Relaxed structures from a DFT study of these cases:
- WCl5 adsorbed on a full inhibitor layer of butanethiol (bound by BuSH → C4H9S* + ½ H2; 6.1 per nm²) on bare W(110)
- the reaction [C4H9S]* + WCl5 → Cl* + [C4H9S]WCl4 at a full inhibitor layer of butanethiol (bound by BuSH → C4H9S* + ½ H2; 6.1 per nm²) on bare W(110)
- the reaction WCl5 → WCl4* + Cl* at a full inhibitor layer of butanethiol (bound by BuSH → C4H9S* + ½ H2; 6.1 per nm²) on bare W(110)
- WCl5 adsorbed on a full inhibitor layer of butanethiol (bound by BuSH → C4H9S* + ½ H2; 6.1 per nm²), less one molecule per cell, on bare W(110)
- the reaction [C4H9S]* + WCl5 → Cl* + [C4H9S]WCl4* at a full inhibitor layer of butanethiol (bound by BuSH → C4H9S* + ½ H2; 6.1 per nm²), less one molecule per cell, on bare W(110)
- the reaction WCl5 → WCl5* (between the inhibitors) at a full inhibitor layer of butanethiol (bound by BuSH → C4H9S* + ½ H2; 6.1 per nm²), less one molecule per cell, on bare W(110)

They can include metastable forms and reference structures, such as a clean host or a free molecule. Learned potentials proposed many of the starting structures, and made any amorphous part.

A slab (C36Cl5H81S9W85, net moment 1.6 μB), relaxed in r2SCAN+rVV10 with the first 42 atoms held:
216
Lattice="12.9382 0 0 -5.9863 11.47 0 0 0 32.5" pbc="T T F"
W 3.862 0.273 6
W 11.586 0.819 6
W 6.373 1.365 6
W 1.159 1.912 6
W 8.883 2.458 6
W 3.669 3.004 6
W -1.545 3.55 6
W 6.179 4.096 6
W 0.965 4.643 6
W 8.69 5.189 6
W 3.476 5.735 6
W -1.738 6.281 6
W 5.986 6.827 6
W 0.772 7.374 6
W 8.497 7.92 6
W 3.283 8.466 6
W -1.931 9.012 6
W 5.793 9.558 6
W 0.579 10.104 6
W -4.635 10.651 6
W 3.09 11.197 6
W 0 0 8.235
W 7.724 0.546 8.235
W 2.51 1.092 8.235
W 10.235 1.639 8.235
W 5.021 2.185 8.235
W -0.193 2.731 8.235
W 7.531 3.277 8.235
W 2.317 3.823 8.235
W 10.042 4.37 8.235
W 4.828 4.916 8.235
W -0.386 5.462 8.235
W 7.338 6.008 8.235
W 2.124 6.554 8.235
W -3.09 7.101 8.235
W 4.635 7.647 8.235
W -0.579 8.193 8.235
W 7.145 8.739 8.235
W 1.931 9.285 8.235
W -3.283 9.832 8.235
W 4.441 10.378 8.235
W -0.772 10.924 8.235
W 3.857 0.275 10.446
W 8.878 2.467 10.448
W 3.684 2.997 10.444
W -4.623 10.652 10.445
W 11.588 0.82 10.483
W 6.384 1.352 10.451
W 1.162 1.914 10.5
W -1.543 3.556 10.502
W 6.169 4.102 10.455
W 0.968 4.638 10.492
W 8.691 5.185 10.456
W 3.469 5.737 10.507
W -1.75 6.288 10.453
W 5.988 6.831 10.477
W 0.752 7.36 10.484
W 8.488 7.92 10.452
W 3.276 8.448 10.471
W -1.924 9.009 10.45
W 5.791 9.562 10.497
W 0.578 10.097 10.464
W 3.104 11.205 10.492
W 7.712 0.548 12.619
W 2.52 1.095 12.624
W 5.022 2.162 12.632
W -0.202 2.712 12.623
W 7.521 3.266 12.626
W 10.036 4.369 12.628
W 4.854 4.898 12.622
W -3.1 7.096 12.622
W -0.593 8.203 12.638
W 7.161 8.744 12.611
W -3.276 9.82 12.627
W 4.394 10.293 12.635
W -0.79 10.923 12.639
W 7.339 5.994 12.656
W 2.115 6.605 12.675
W 1.89 9.288 12.663
W 10.194 1.641 12.768
W 2.358 3.776 12.754
W -0.434 5.48 12.78
W 4.64 7.612 12.804
W -5.955 11.432 12.763
S 11.251 0.245 14.432
S 9.052 3.063 14.51
S 4.221 3.433 14.528
S 0.678 4.13 14.454
S -1.567 6.888 14.514
S 6.575 7.361 14.521
S 0.787 10.617 14.475
S -4.145 11.093 14.507
S 3.324 6.818 14.749
H 6.883 1.195 15.744
H 2.514 8.933 15.662
H 3.658 0.548 15.774
H 6.144 4.052 15.81
H 9.07 5.073 15.827
H 8.428 8.143 15.835
H -1.454 8.878 15.855
C 7.247 0.186 15.961
H 8.34 0.198 15.972
C 2.589 0.477 15.996
H 2.174 1.489 16.008
C 5.076 4.122 16.041
C 9.511 4.089 16.01
H 10.6 4.19 15.988
C -1.061 7.871 16.027
H 0.032 7.918 16.005
C 7.349 8.149 16.02
C 3.227 8.179 16
H 4.222 8.634 15.994
H 7.006 9.187 16.021
C 11.651 0.841 16.147
H -0.201 0.943 16.14
H 4.79 5.176 16.086
H 11.209 1.838 16.186
C 1.059 4.69 16.197
H 2.148 4.76 16.215
H 0.65 5.7 16.239
H 5.048 2.334 17.233
H 0.908 2.791 17.199
H 7.915 3.347 17.236
H -0.569 3.737 17.239
H 7.324 6.376 17.236
H -2.696 7.188 17.238
H -3.241 10.178 17.205
H 5.616 10.431 17.196
H -0.422 11.091 17.172
C 0.674 11.08 17.234
H 4.097 11.304 17.225
H 3.58 3.282 17.335
C 4.673 3.363 17.287
C 9.006 3.44 17.283
C 0.522 3.812 17.302
C -1.602 7.239 17.294
H 5.856 7.327 17.326
C 6.949 7.407 17.279
H 0.961 10.026 17.33
C -3.694 11.176 17.267
C 5.183 11.433 17.279
H 9.388 2.415 17.356
H -1.256 6.201 17.369
H 1.824 7.371 17.427
C 2.892 7.61 17.368
H -4.774 11.01 17.357
H 3.417 6.657 17.512
H 3.879 0.579 18.432
H 6.796 1.424 18.383
H 2.814 9.529 18.352
C 2.796 0.435 18.51
C 7.118 0.381 18.47
H 8.214 0.413 18.486
H 2.369 1.444 18.53
H 6.262 4.174 18.497
C 9.408 4.222 18.532
H 10.496 4.353 18.537
H 8.989 5.234 18.476
C -1.18 8.006 18.545
C 7.458 8.097 18.541
H 8.552 8.162 18.506
C 3.275 8.548 18.507
H 4.357 8.72 18.469
H -1.534 9.041 18.471
H 7.103 9.135 18.547
C 11.559 0.6 18.614
H -0.29 0.72 18.642
H 11.154 1.617 18.65
C 5.175 4.038 18.561
H 4.756 5.05 18.621
H -0.086 8.069 18.573
C 0.922 4.371 18.672
H 2.015 4.44 18.728
H 0.557 5.401 18.764
H 5.228 2.246 19.789
H 0.773 2.506 19.773
C 4.814 3.257 19.816
H -0.695 3.485 19.82
C 0.398 3.531 19.828
C 8.968 3.545 19.823
H 7.362 6.362 19.849
H -2.778 7.311 19.845
C -1.686 7.368 19.831
C 7.008 7.397 19.815
H -3.087 10.181 19.831
C -3.526 11.182 19.807
H -0.471 11.182 19.778
C 0.62 11.252 19.773
C 5.11 11.292 19.838
H 9.404 2.546 19.913
H 3.73 3.166 19.928
H 7.882 3.432 19.866
H -1.301 6.351 19.946
H 5.918 7.367 19.883
H 1.799 7.878 19.947
C 2.882 7.99 19.863
H 1.016 10.246 19.932
H 5.539 10.287 19.863
H -4.607 11.067 19.927
H 4.023 11.183 19.856
H 3.319 6.999 20.016
H 6.898 0.394 20.628
H 2.831 0.263 20.672
H 5.18 3.748 20.717
H 9.277 4.121 20.697
H -1.369 7.936 20.707
H 7.377 7.904 20.707
H 3.211 8.623 20.689
H 11.395 0.33 20.756
H 0.713 3.942 20.786
Cl 0.92 6.302 22.269
Cl 4.904 6.016 22.362
Cl 2.719 3.659 22.792
W 2.873 5.944 23.377
Cl 3.034 8.25 23.751
Cl 2.784 5.481 25.552

A slab (C36Cl5H81S9W85, net moment 1.7 μB), relaxed in r2SCAN+rVV10 with the first 42 atoms held:
216
Lattice="12.9382 0 0 -5.9863 11.47 0 0 0 32.5" pbc="T T F"
W 3.862 0.273 6
W 11.586 0.819 6
W 6.373 1.365 6
W 1.159 1.912 6
W 8.883 2.458 6
W 3.669 3.004 6
W -1.545 3.55 6
W 6.179 4.096 6
W 0.965 4.643 6
W 8.69 5.189 6
W 3.476 5.735 6
W -1.738 6.281 6
W 5.986 6.827 6
W 0.772 7.374 6
W 8.497 7.92 6
W 3.283 8.466 6
W -1.931 9.012 6
W 5.793 9.558 6
W 0.579 10.104 6
W -4.635 10.651 6
W 3.09 11.197 6
W 0 0 8.235
W 7.724 0.546 8.235
W 2.51 1.092 8.235
W 10.235 1.639 8.235
W 5.021 2.185 8.235
W -0.193 2.731 8.235
W 7.531 3.277 8.235
W 2.317 3.823 8.235
W 10.042 4.37 8.235
W 4.828 4.916 8.235
W -0.386 5.462 8.235
W 7.338 6.008 8.235
W 2.124 6.554 8.235
W -3.09 7.101 8.235
W 4.635 7.647 8.235
W -0.579 8.193 8.235
W 7.145 8.739 8.235
W 1.931 9.285 8.235
W -3.283 9.832 8.235
W 4.441 10.378 8.235
W -0.772 10.924 8.235
W 3.856 0.275 10.445
W 8.877 2.466 10.447
W 3.683 2.998 10.444
W -4.624 10.651 10.445
W 11.588 0.819 10.481
W 6.382 1.351 10.452
W 1.163 1.914 10.499
W -1.544 3.556 10.502
W 6.169 4.103 10.455
W 0.968 4.639 10.493
W 8.69 5.185 10.455
W 3.47 5.737 10.509
W -1.75 6.288 10.451
W 5.989 6.832 10.477
W 0.753 7.36 10.485
W 8.486 7.92 10.452
W 3.278 8.449 10.472
W -1.925 9.009 10.451
W 5.792 9.564 10.499
W 0.579 10.098 10.464
W 3.104 11.205 10.494
W 7.71 0.545 12.624
W 2.52 1.097 12.621
W 5.021 2.163 12.632
W -0.201 2.71 12.621
W 7.52 3.268 12.621
W 10.036 4.368 12.625
W 4.853 4.902 12.622
W -3.103 7.095 12.618
W -0.593 8.203 12.635
W 7.158 8.743 12.617
W -3.276 9.821 12.626
W 4.396 10.297 12.638
W -0.79 10.925 12.639
W 7.338 5.997 12.659
W 2.115 6.607 12.678
W 1.89 9.289 12.662
W 10.193 1.639 12.766
W 2.357 3.777 12.758
W -0.434 5.478 12.781
W 4.642 7.617 12.803
W -5.955 11.431 12.765
S 11.265 0.27 14.441
S 9.055 3.053 14.495
S 4.223 3.439 14.528
S 0.676 4.129 14.461
S -1.582 6.896 14.503
S 6.603 7.355 14.545
S 0.783 10.604 14.476
S -4.15 11.101 14.503
S 3.333 6.841 14.749
H 2.703 9.047 15.585
H 3.629 0.601 15.77
H 6.97 1.177 15.751
H 6.137 4.122 15.791
H 9.136 5.038 15.838
H 8.48 8.261 15.763
H -1.621 8.866 15.861
C 7.252 0.144 15.98
H 8.342 0.075 16.036
C 2.56 0.513 15.987
H -0.159 1.127 16.049
H 2.128 1.518 15.983
C 9.546 4.038 16.006
C 5.071 4.143 16.037
H 10.637 4.107 15.981
C -1.139 7.896 16.016
H -0.057 8.04 15.976
C 7.428 8.122 16.033
C 3.224 8.187 16.012
C 11.702 0.968 16.111
H 11.21 1.94 16.121
H 4.741 5.183 16.097
H 6.964 9.108 16.135
C 1.103 4.712 16.183
H 2.193 4.755 16.174
H 0.724 5.734 16.201
H 4.267 8.472 16.177
H 1.495 7.59 17.135
H -0.502 11.194 17.128
H 5.15 2.349 17.221
H 7.926 3.383 17.25
H 7.773 6.322 17.155
H -2.694 7.054 17.222
H -3.232 10.237 17.218
C 0.585 11.081 17.226
C 11.321 0.133 17.309
H 9.321 2.331 17.302
H 0.949 2.865 17.277
H 3.634 3.219 17.343
C 4.721 3.356 17.283
C 9.022 3.386 17.27
H -0.515 3.832 17.302
C 0.578 3.893 17.337
H -1.173 6.197 17.338
C -1.609 7.201 17.277
C 7.232 7.268 17.271
C 2.575 7.669 17.286
H 0.77 10.005 17.314
H 5.834 10.63 17.27
H -4.791 11.021 17.344
C -3.716 11.22 17.263
H 4.257 11.399 17.314
H 6.174 7.001 17.37
H 2.929 6.65 17.489
H 4.991 8.859 18.197
H 2.622 9.568 18.329
H 3.816 0.693 18.428
H 6.841 1.386 18.416
H -4.183 8.254 18.433
C 7.055 0.314 18.493
C 2.74 0.503 18.505
H 2.269 1.493 18.522
C 5.203 4.061 18.55
C 9.519 4.099 18.523
H 10.615 4.11 18.517
H 6.279 4.259 18.473
H 9.219 5.15 18.48
C -1.261 7.982 18.543
C 7.697 7.989 18.536
C 2.874 8.52 18.517
H -1.677 8.994 18.464
H 8.148 0.238 18.55
C 11.721 0.882 18.582
H -0.137 1.06 18.563
H 11.258 1.875 18.561
H 4.726 5.047 18.611
H -0.176 8.112 18.612
H 7.164 8.943 18.617
C 1.023 4.529 18.659
H 2.118 4.577 18.683
H 0.685 5.572 18.691
C 4.328 8.403 18.932
H 4.602 7.352 19.028
H 2.229 8.188 19.337
H -2.847 7.115 19.742
H -0.639 11.263 19.731
H 5.364 2.28 19.783
C 4.905 3.27 19.815
C 9.018 3.464 19.812
H 8.014 6.231 19.781
C 7.48 7.183 19.811
C -1.774 7.298 19.801
H -3.071 10.255 19.826
C -3.556 11.234 19.799
C 0.452 11.208 19.76
C 11.338 0.169 19.868
H 9.328 2.418 19.884
H 0.913 2.779 19.948
H 3.828 3.133 19.945
H 7.927 3.487 19.869
H -0.571 3.732 19.905
C 0.52 3.798 19.896
H 4.522 8.879 19.892
H 0.726 10.16 19.897
H -4.631 11.07 19.912
H 4.281 11.422 19.899
H -1.276 6.338 19.956
H 6.426 6.959 19.975
H 5.876 10.688 19.974
H 6.776 0.275 20.648
H 2.774 0.327 20.668
H 11.578 0.778 20.741
H 5.275 3.788 20.7
H 9.406 3.988 20.687
H 7.827 7.729 20.689
H -1.578 7.902 20.686
H 0.83 4.327 20.799
Cl 3.39 5.965 21.171
Cl 0.778 7.583 22.07
Cl 3.02 9.903 22.071
W 3.077 7.699 22.622
Cl 5.407 7.854 22.861
Cl 2.726 7.174 24.756

A slab (C36H81S9W84), relaxed in r2SCAN+rVV10 with the first 42 atoms held:
210
Lattice="12.9382 0 0 -5.9863 11.47 0 0 0 27.5" pbc="T T F"
W 3.862 0.273 6
W 11.586 0.819 6
W 6.373 1.365 6
W 1.159 1.912 6
W 8.883 2.458 6
W 3.669 3.004 6
W -1.545 3.55 6
W 6.179 4.096 6
W 0.965 4.643 6
W 8.69 5.189 6
W 3.476 5.735 6
W -1.738 6.281 6
W 5.986 6.827 6
W 0.772 7.374 6
W 8.497 7.92 6
W 3.283 8.466 6
W -1.931 9.012 6
W 5.793 9.558 6
W 0.579 10.104 6
W -4.635 10.651 6
W 3.09 11.197 6
W 0 0 8.235
W 7.724 0.546 8.235
W 2.51 1.092 8.235
W 10.235 1.639 8.235
W 5.021 2.185 8.235
W -0.193 2.731 8.235
W 7.531 3.277 8.235
W 2.317 3.823 8.235
W 10.042 4.37 8.235
W 4.828 4.916 8.235
W -0.386 5.462 8.235
W 7.338 6.008 8.235
W 2.124 6.554 8.235
W -3.09 7.101 8.235
W 4.635 7.647 8.235
W -0.579 8.193 8.235
W 7.145 8.739 8.235
W 1.931 9.285 8.235
W -3.283 9.832 8.235
W 4.441 10.378 8.235
W -0.772 10.924 8.235
W 8.881 2.474 10.449
W 3.692 3 10.442
W -1.93 9.017 10.447
W 3.852 0.276 10.451
W 11.579 0.818 10.476
W 6.379 1.353 10.46
W 1.159 1.9 10.486
W -1.52 3.559 10.465
W 6.187 4.116 10.497
W 0.981 4.634 10.48
W 8.691 5.198 10.482
W 3.479 5.732 10.487
W -1.746 6.289 10.464
W 5.991 6.838 10.471
W 0.759 7.356 10.479
W 8.476 7.914 10.474
W 3.278 8.451 10.469
W 5.787 9.575 10.477
W 0.577 10.096 10.461
W -4.638 10.644 10.469
W 3.086 11.197 10.469
W 7.73 0.564 12.629
W 2.508 1.11 12.622
W -0.226 2.707 12.626
W 7.498 3.184 12.647
W 10.047 4.329 12.62
W -3.046 7.151 12.602
W -0.557 8.244 12.648
W -3.266 9.842 12.636
W -0.794 10.941 12.643
W 10.224 1.627 12.651
W 4.992 2.177 12.665
W 2.31 3.79 12.666
W 4.855 4.917 12.661
W 2.132 6.593 12.673
W 4.635 7.633 12.697
W 7.137 8.693 12.67
W 1.914 9.304 12.659
W 4.42 10.287 12.652
W -0.406 5.504 12.8
W 7.34 6.01 12.837
W 6.958 11.45 12.77
S 11.122 0.273 14.428
S 0.677 4.07 14.428
S 8.505 4.484 14.404
S -1.441 6.946 14.452
S 0.763 10.588 14.474
S -4.2 11.114 14.522
S 4.281 3.466 14.601
S 3.411 6.799 14.723
S 7.693 7.689 14.763
H 3.562 0.704 15.748
H 6.955 1.216 15.658
H 2.093 1.695 15.791
H 6.345 3.645 15.828
H 5.555 7.282 15.828
H 1.917 8.34 15.837
H 3.569 8.958 15.846
C 7.209 0.189 15.94
C 2.484 0.683 15.93
H 8.294 0.102 16.025
C 5.342 4.009 16.05
H 5.329 5.102 16.033
C 2.959 8.066 16.013
H 6.122 8.932 16.042
C 6.42 7.881 16.105
C 11.73 0.366 16.171
H -0.676 1.321 16.204
H 2.216 4.133 16.207
C 1.179 4.47 16.163
C 8.636 4.914 16.185
H 1.185 5.558 16.179
H 9.352 5.741 16.189
C -0.995 7.049 16.243
H 6.474 11.028 16.22
H 0.075 7.271 16.271
H 7.661 5.31 16.459
H -1.162 6.046 16.645
H -1.534 9.084 16.646
H 9.968 3.318 16.766
H -2.866 7.953 16.783
C -1.799 8.082 16.999
H 8.276 3.025 17.14
C 9.05 3.802 17.12
H -0.723 4.042 17.109
H -0.569 11.34 17.091
H 9.913 0.99 17.151
H 4.24 10.729 17.226
C 0.514 11.2 17.201
C 2.119 0.104 17.285
C 10.702 0.244 17.277
H 0.5 2.806 17.348
C 4.793 3.455 17.346
C 0.348 3.889 17.287
H 0.674 10.125 17.337
H -3.52 10.539 17.349
H 1.033 0.071 17.38
H 4.925 2.368 17.36
H 3.712 3.625 17.388
H 2.712 6.464 17.431
C 3.164 7.461 17.394
H 8.053 7.437 17.459
C 6.961 7.534 17.492
H 4.232 7.304 17.575
H 6.585 6.552 17.799
H 6.766 1.541 18.333
H 2.486 1.989 18.252
H 8.11 0.429 18.418
C 7.017 0.479 18.426
C 2.676 0.929 18.446
H 1.494 8.398 18.352
H 2.962 9.337 18.439
H 7.183 9.466 18.384
H 3.766 0.83 18.474
H 6.51 3.969 18.546
C 9.247 4.394 18.519
H 10.176 4.978 18.522
H 0.572 5.626 18.528
C -1.539 7.944 18.498
C 2.574 8.314 18.51
H 5.551 8.836 18.478
C 11.391 0.428 18.633
C 5.421 4.079 18.588
C 0.768 4.55 18.602
H 5.22 5.156 18.575
C 6.606 8.553 18.569
H 6.334 11.325 18.631
H 11.692 1.478 18.731
H 1.855 4.452 18.713
H 8.447 5.117 18.715
H -0.464 8.036 18.691
H -1.816 6.932 18.816
H -1.982 9.979 19.05
H -3.368 8.897 19.138
C -2.294 8.97 19.321
H 10.072 2.634 19.476
C 9.276 3.362 19.634
H 8.331 2.813 19.681
H 5.42 0.034 19.838
C 2.084 0.564 19.802
H 1.011 0.764 19.825
C 0.076 3.983 19.831
H -1.008 4.085 19.755
H 4.388 10.391 19.813
C 0.518 11.406 19.753
C 4.588 11.465 19.843
H 9.614 0.508 19.901
H 5.098 2.413 19.945
C 4.892 3.484 19.887
C 2.849 7.746 19.895
H 0.762 10.345 19.859
H 0.303 2.923 19.958
H 3.808 3.613 19.964
H 2.443 6.735 19.989
C 6.88 8.034 19.974
H -3.764 10.978 20.037
H 3.923 7.688 20.089
H 7.926 7.735 20.087
H 6.268 7.153 20.187
H -2.123 8.842 20.392
H 6.95 0.468 20.597
H 2.546 1.148 20.602
H 9.44 3.83 20.607
H 0.396 4.502 20.737
H 2.402 8.359 20.681
H 6.664 8.787 20.735
H 11.115 0.203 20.769
H 5.347 3.959 20.758

A slab (C36Cl5H81S9W85, net moment 0.6 μB), relaxed in r2SCAN+rVV10 with the first 42 atoms held:
216
Lattice="12.9382 0 0 -5.9863 11.47 0 0 0 32.5" pbc="T T F"
W 3.862 0.273 6
W 11.586 0.819 6
W 6.373 1.365 6
W 1.159 1.912 6
W 8.883 2.458 6
W 3.669 3.004 6
W -1.545 3.55 6
W 6.179 4.096 6
W 0.965 4.643 6
W 8.69 5.189 6
W 3.476 5.735 6
W -1.738 6.281 6
W 5.986 6.827 6
W 0.772 7.374 6
W 8.497 7.92 6
W 3.283 8.466 6
W -1.931 9.012 6
W 5.793 9.558 6
W 0.579 10.104 6
W -4.635 10.651 6
W 3.09 11.197 6
W 0 0 8.235
W 7.724 0.546 8.235
W 2.51 1.092 8.235
W 10.235 1.639 8.235
W 5.021 2.185 8.235
W -0.193 2.731 8.235
W 7.531 3.277 8.235
W 2.317 3.823 8.235
W 10.042 4.37 8.235
W 4.828 4.916 8.235
W -0.386 5.462 8.235
W 7.338 6.008 8.235
W 2.124 6.554 8.235
W -3.09 7.101 8.235
W 4.635 7.647 8.235
W -0.579 8.193 8.235
W 7.145 8.739 8.235
W 1.931 9.285 8.235
W -3.283 9.832 8.235
W 4.441 10.378 8.235
W -0.772 10.924 8.235
W 3.862 0.262 10.444
W 6.379 1.327 10.41
W 3.702 2.981 10.421
W 3.267 8.443 10.448
W 5.783 9.599 10.424
W 11.599 0.85 10.508
W 1.141 1.902 10.514
W 8.896 2.459 10.453
W -1.534 3.582 10.515
W 6.185 4.098 10.453
W 0.976 4.659 10.471
W 8.698 5.215 10.53
W 3.474 5.706 10.512
W -1.766 6.304 10.458
W 5.987 6.805 10.452
W 0.771 7.37 10.509
W 8.478 7.924 10.471
W -1.945 9.014 10.499
W 0.589 10.108 10.483
W -4.643 10.657 10.485
W 3.093 11.195 10.457
W 7.437 3.156 12.523
W 4.672 7.651 12.529
W 7.109 8.709 12.549
W 2.535 1.073 12.618
W 5.025 2.127 12.593
W -3.312 9.863 12.64
W 4.466 10.277 12.586
W 7.768 0.519 12.686
W 10.261 1.65 12.696
W -0.097 2.911 12.681
W 2.468 3.675 12.663
W 9.952 4.35 12.732
W -0.599 5.672 12.749
W 2.107 6.481 12.71
W -0.635 8.279 12.672
W 2.008 9.282 12.707
W -0.712 10.959 12.695
W 4.853 4.884 12.759
W 7.326 5.925 12.794
W -3.071 7.18 12.835
W 6.911 11.445 12.958
S 1.025 4.722 14.237
S 11.921 1.685 14.433
S 8.179 4.31 14.424
S 8.019 7.641 14.433
S 4.099 3.193 14.524
S 4.001 6.444 14.452
S -4.202 11.3 14.538
S -2.017 5.925 14.69
Cl 8.941 1.125 14.818
S -0.743 9.671 14.783
Cl 5.53 10.191 14.834
Cl 2.078 8.565 15.044
W 1.271 10.765 14.98
H 4.816 8.219 15.843
H 1.018 1.566 15.938
H 2.604 4.822 15.94
Cl 6.159 1.112 16.038
H 10.571 2.74 16.019
C 1.548 5.054 15.997
H -4.503 9.302 15.994
H -2.768 9.728 15.988
C 1.794 0.823 16.117
H 2.753 1.335 16.119
H 5.799 3.477 16.133
H 1.453 6.137 16.068
C 4.649 7.169 16.068
H -1.846 11.227 16.112
C 11.438 2.098 16.18
C 4.743 3.71 16.213
C 7.943 4.816 16.176
H 6.908 5.152 16.201
H 8.585 5.692 16.233
H 5.615 6.678 16.175
H -1.627 7.716 16.238
C 8.383 8.232 16.182
C -1.798 10.146 16.203
H 4.611 4.785 16.274
H -0.324 6.563 16.332
C -1.406 6.66 16.334
H -3.552 7.853 16.358
H -0.684 2.71 16.546
H 10.42 0.258 16.708
C 11.156 0.944 17.12
H 7.687 2.903 17.147
H 1.075 3.27 17.086
H -0.184 4.491 17.137
H 2.781 7.435 17.095
H 9.307 3.56 17.242
C 0.893 4.344 17.154
H 12.065 0.365 17.268
H 4.22 1.922 17.276
C 8.252 3.831 17.279
C 3.768 7.014 17.29
H 6.587 8.59 17.299
Cl 2.221 10.549 17.329
H -5.293 10.849 17.282
C 1.567 0.029 17.387
C 4.112 3 17.392
H 3.047 3.214 17.431
H 7.158 6.935 17.428
C 7.483 7.973 17.376
H -1.984 4.944 17.518
H 3.63 5.963 17.54
H -3.128 6.245 17.528
H -0.336 9.132 17.459
C -2.06 6.037 17.557
C -1.262 9.709 17.566
H -3.568 10.845 17.559
H -2.009 9.034 17.99
H 4.557 8.773 18.233
H 9.598 1.768 18.321
H -0.167 11.424 18.268
H 0.453 1.472 18.532
C 10.632 1.453 18.462
C 1.434 4.861 18.492
H 1.328 5.948 18.519
C 4.335 7.736 18.508
H 4.102 0.007 18.626
C 1.403 0.936 18.604
H 2.186 1.695 18.579
H 5.845 3.089 18.594
C 7.939 4.472 18.634
H 2.506 4.684 18.559
H 6.917 4.86 18.612
H -4.326 9.325 18.624
C -1.012 10.816 18.587
C 4.806 3.403 18.688
H -3.801 7.674 18.713
C 8.245 8.301 18.667
H 11.198 2.339 18.788
H 4.817 4.497 18.779
H 8.575 5.345 18.78
H 5.275 7.266 18.802
H -0.43 6.341 18.925
C -1.498 6.535 18.893
H -1.587 7.617 18.955
H 4.095 10.988 19.231
H 2.43 8.217 19.405
C 10.67 0.382 19.543
H -0.329 4.22 19.59
H 11.693 0.054 19.737
H 7.547 2.602 19.683
C 0.754 4.223 19.697
C 3.369 7.731 19.685
H 1.066 3.188 19.827
C 8.105 3.531 19.822
C 1.48 0.202 19.937
H 4.228 1.708 19.915
C 7.446 8.115 19.949
H 0.151 9.595 19.934
C 4.23 2.798 19.961
H 9.15 3.256 19.966
H 3.147 6.713 20.017
H 6.56 8.753 19.968
C -0.735 10.234 19.965
H -5.268 10.896 20.016
H 3.207 3.128 20.148
H -2.248 4.843 20.054
C -2.169 5.93 20.122
H 7.113 7.08 20.068
H -3.533 11.193 20.068
H -3.179 6.317 20.268
H -1.573 9.629 20.329
H 10.253 0.752 20.482
H 3.783 8.275 20.537
H 0.997 4.763 20.615
H 7.757 4.003 20.744
H -0.549 11.02 20.701
H 1.336 0.892 20.772
H 4.831 3.09 20.825
H 8.06 8.369 20.816
H -1.597 6.164 21.022
